interstitial H near the interface of amorphous Al2O3 on amorphous InGaZn4O7, 3.9 Å into the amorphous Al2O3 from interface 1, bonded to 1 O at charge +1, bonded to 2 Al at charge -1 by DFT (r2SCAN) (remark: one site in one model; shallow levels aren't counted) => thermodynamically stable charge state for all Fermi levels in the gap of amorphous InGaZn4O7 1 e
V_O with H and F added, near the amorphous HfO2/amorphous InGaZn4O7 interface, 0.6 Å into the a-InGaZn4O7 from interface 1 by TASK (remark: one site in one model; shallow levels aren't counted) => thermodynamically stable charge state for all Fermi levels in the gap of amorphous InGaZn4O7 2 e